Formula	Case	Theory	Remark	Result
pristine am-Al2O3 surface	surface Al atom (bonded to 3 O, and to Cl of the adsorbate; 0.5 Å below the adsorbate-free surface's top heavy atom) beside intact adsorbed AlCl3, adsorbate coverage of 0.90 per nm²	r²SCAN ΔSCF on r²SCAN+rVV10 geometries	its lab check passed, but had no case like this; one small patch, and a learned potential made the glass; partly dissociated, with a bond stretched by over 18%; its calibration, in a metal, may not carry over; a bond of the surface opens	Al 2p3/2 core ionization energy (relative to the vacuum level of the surface with no adsorbate, calibrated using one experimental peak) 80.78 eV
AlN(0001), with three F for every four top Al atoms	surface Al atom (bonded to 3 N and F; 1.8 Å below the adsorbate-free surface's top heavy atom; one of 3 alike) beside reacted SiMe3Cl (split into C3H9Si (on F) and Cl (on Al)), coverage 1.00 per nm²	HSE06 ΔSCF on r²SCAN+rVV10 geometries	its lab check passed, but had no case like this; the slab has an unscreened polarization field; the slab's own field lowers the top's lines by roughly 0.55 eV against the substrate's; its calibration, in a metal, may not carry over; other products may be lower	Al 2p3/2 core ionization energy (relative to the vacuum level of the surface with no adsorbate, calibrated using one experimental peak) 81.02 eV
bare Al(111) surface	surface Al atom (bonded to 6 Al, and to F of the adsorbate; 0.4 Å above the adsorbate-free surface's top heavy atom; one of 2 alike) beside reacted F2 (split into 2 × F (on Al)), adsorbate coverage of 0.91 per nm²	PBEsol ΔSCF on r²SCAN+rVV10 geometries	its lab check passed, but had no case like this; other products may be lower	Al 2p3/2 core-level binding energy (CLBE, Fermi-level reference, aligned to one measured peak) 72.91 eV; XPS chemical shift of Al 2p3/2 from the substrate component 0.27 eV